trigonal GST124, temperature: 300 / Boltzmann equation in r²SCAN+rVV10 / mean relative phonon linewidth at 300 K (BTE, r2SCAN) 8.30 %
LaNdRhIrO₆ (space group R3, #146) / Boltzmann equation in r²SCAN / mean relative phonon linewidth at 300 K (BTE, r2SCAN) 35.13 %
GaIrTeO6 (space group P42nm), temperature: 300 / Boltzmann equation in r²SCAN / mean relative phonon linewidth at 300 K (BTE, r2SCAN) 0.90 % / wave-like tunneling fraction of the lattice thermal conductivity at 300 K from the Boltzmann transport equation with r2SCAN 1.51 %
Pb₄MgSe₅ (lead magnesium selenide) (space group I4, #79), temperature: 300 / Boltzmann equation in r²SCAN+rVV10 / mean relative phonon linewidth at 300 K (BTE, r2SCAN) 8.77 %
In₄C₆Te₅ (space group P3m1, #156), temperature: 300 / Boltzmann equation in r²SCAN+rVV10 / mean relative phonon linewidth at 300 K (BTE, r2SCAN) 1.95 % / wave-like tunneling fraction of the lattice thermal conductivity at 300 K from the Boltzmann transport equation with r2SCAN 1.62 %
Be₂MoO₄ (beryllium molybdenum oxide) (space group Pnma, #62), temperature: 300 / Boltzmann equation in r²SCAN / mean relative phonon linewidth at 300 K (BTE, r2SCAN) 2.86 % / wave-like tunneling fraction of the lattice thermal conductivity at 300 K from the Boltzmann transport equation with r2SCAN 9.18 %
Ta₂VWSe₆ (tantalum vanadium tungsten selenide) (space group P6₃22, #182), temperature: 300 / Boltzmann equation in r²SCAN / mean relative phonon linewidth at 300 K (BTE, r2SCAN) 0.41 % / wave-like tunneling fraction of the lattice thermal conductivity at 300 K from the Boltzmann transport equation with r2SCAN 1.64 %
AuIn₅S₈ (gold indium sulfide) (space group F4̄3m, #216), temperature: 300 / Boltzmann equation in r²SCAN / mean relative phonon linewidth at 300 K (BTE, r2SCAN) 11.98 %
RaSiO₃ (space group P1̄, #2), temperature: 300 / Boltzmann equation in r²SCAN / mean relative phonon linewidth at 300 K (BTE, r2SCAN) 9.49 %
K₃Na₂LiP₁₈ (potassium sodium lithium phosphide) (space group P1, #1), temperature: 300 / Boltzmann equation in r²SCAN / mean relative phonon linewidth at 300 K (BTE, r2SCAN) 8.28 %
KTlBaZn₂Si₂Te₈ (space group P222, #16), temperature: 300 / Boltzmann equation in r²SCAN / mean relative phonon linewidth at 300 K (BTE, r2SCAN) 8.03 %
BeAlB (beryllium aluminum boride) (space group F4̄3m, #216), temperature: 300, grain: 20 / Boltzmann equation in r²SCAN+rVV10 / mean relative phonon linewidth at 300 K (BTE, r2SCAN) 1.37 % / wave-like tunneling fraction of the lattice thermal conductivity at 300 K from the Boltzmann transport equation with r2SCAN 1.31 %
Cs₂HgSiTe₄ (space group Fddd, #70), temperature: 300 / Boltzmann equation in r²SCAN+rVV10 / mean relative phonon linewidth at 300 K (BTE, r2SCAN) 10.30 %
Rb₂WO₂F₄ (space group P1̄, #2) / Boltzmann equation in r²SCAN / mean relative phonon linewidth at 300 K (BTE, r2SCAN) 8.70 %
pyrochlore gadolinium stannate, temperature: 300 / Boltzmann equation in r²SCAN / mean relative phonon linewidth at 300 K (BTE, r2SCAN) 3.16 % / wave-like tunneling fraction of the lattice thermal conductivity at 300 K from the Boltzmann transport equation with r2SCAN 10.42 %
TiTaRu₄AlSi (space group P4/mmm, #123), temperature: 300 / Boltzmann equation in r²SCAN / mean relative phonon linewidth at 300 K (BTE, r2SCAN) 0.40 % / wave-like tunneling fraction of the lattice thermal conductivity at 300 K from the Boltzmann transport equation with r2SCAN 0.71 %
Cs3PO4 (space group Pnma), temperature: 300 / Boltzmann equation in r²SCAN / mean relative phonon linewidth at 300 K (BTE, r2SCAN) 21.40 %
LuTaP₂ (lutetium tantalum phosphide) (space group P6₃/mmc, #194), temperature: 300 / Boltzmann equation in r²SCAN / mean relative phonon linewidth at 300 K (BTE, r2SCAN) 0.17 % / wave-like tunneling fraction of the lattice thermal conductivity at 300 K from the Boltzmann transport equation with r2SCAN 0.15 %
ScV(BO3)2 (space group R-3), temperature: 300 / Boltzmann equation in r²SCAN / mean relative phonon linewidth at 300 K (BTE, r2SCAN) 0.85 % / wave-like tunneling fraction of the lattice thermal conductivity at 300 K from the Boltzmann transport equation with r2SCAN 1.84 %
CdAsP (space group P4₁2₁2, #92), temperature: 300 / Boltzmann equation in r²SCAN / mean relative phonon linewidth at 300 K (BTE, r2SCAN) 1.05 % / wave-like tunneling fraction of the lattice thermal conductivity at 300 K from the Boltzmann transport equation with r2SCAN 1.36 %
vacancy-ordered double perovskite cesium hexachlorostannate, temperature: 300 / Boltzmann equation in r²SCAN / mean relative phonon linewidth at 300 K (BTE, r2SCAN) 8.40 %
CrRh3O6 (space group R3), temperature: 300 / Boltzmann equation in r²SCAN / mean relative phonon linewidth at 300 K (BTE, r2SCAN) 0.40 % / wave-like tunneling fraction of the lattice thermal conductivity at 300 K from the Boltzmann transport equation with r2SCAN 0.00 %
boron oxide (space group Ia3̄, #206), temperature: 300 / Boltzmann equation in r²SCAN / mean relative phonon linewidth at 300 K (BTE, r2SCAN) 24.60 %
CrSi2O5 (space group Pnma), temperature: 300 / Boltzmann equation in r²SCAN / mean relative phonon linewidth at 300 K (BTE, r2SCAN) 2.27 % / wave-like tunneling fraction of the lattice thermal conductivity at 300 K from the Boltzmann transport equation with r2SCAN 10.65 %
vanadium monoxide (space group Pbcm, #57), temperature: 300, grain: 2 / Boltzmann equation in r²SCAN / mean relative phonon linewidth at 300 K (BTE, r2SCAN) 0.77 % / wave-like tunneling fraction of the lattice thermal conductivity at 300 K from the Boltzmann transport equation with r2SCAN 0.52 %
Rb₂SnTe₄ (rubidium tin telluride) (space group P2₁/c, #14) / Boltzmann equation in r²SCAN+rVV10 / mean relative phonon linewidth at 300 K (BTE, r2SCAN) 22.70 %
In₄Te₂S (space group Pnnm, #58), temperature: 300 / Boltzmann equation in r²SCAN+rVV10 / mean relative phonon linewidth at 300 K (BTE, r2SCAN) 4.30 % / wave-like tunneling fraction of the lattice thermal conductivity at 300 K from the Boltzmann transport equation with r2SCAN 23.00 %
Ba2Se7O16 (space group P1), temperature: 300 / Boltzmann equation in r²SCAN / mean relative phonon linewidth at 300 K (BTE, r2SCAN) 10.18 %
CrSiS₃ (space group C2/m, #12), temperature: 300 / Boltzmann equation in r²SCAN+rVV10 / mean relative phonon linewidth at 300 K (BTE, r2SCAN) 0.38 % / wave-like tunneling fraction of the lattice thermal conductivity at 300 K from the Boltzmann transport equation with r2SCAN 0.62 %
ZnBeMn₂Ga₄Mo₃O₁₆ (space group P3m1, #156), temperature: 300 / Boltzmann equation in r²SCAN / mean relative phonon linewidth at 300 K (BTE, r2SCAN) 1.42 % / wave-like tunneling fraction of the lattice thermal conductivity at 300 K from the Boltzmann transport equation with r2SCAN 4.02 %
RaZrSe₃ (radium zirconium selenide) (space group P6₃cm, #185), temperature: 300 / Boltzmann equation in r²SCAN+rVV10 / mean relative phonon linewidth at 300 K (BTE, r2SCAN) 8.44 %
CuBeAuSnTe₄ (space group I4̄, #82), temperature: 300 / Boltzmann equation in r²SCAN+rVV10 / mean relative phonon linewidth at 300 K (BTE, r2SCAN) 3.41 % / wave-like tunneling fraction of the lattice thermal conductivity at 300 K from the Boltzmann transport equation with r2SCAN 4.48 %